DFT results

Formula & Case & Functional & Remark & Energy of the initial state relative to the neutral dangling bond alone, H2 in the gas and a hole at the valence edge of 4H-SiC [eV] \\
\hline
a C dangling bond (backed by three Si) near the interface of SiO2 on the polar faces of 4H-SiC & 0.8 Å into the 4H-SiC from interface 2, the C face, (000-1), of 4H-SiC against SiO2, total charge +1, reaction: C-H + H in a bond of the channel → bare C + H2 & HSE06 & one path at one site in one model; an end point may not be fully relaxed; the path dips below its start; this method missed its lab check & -1.55 \\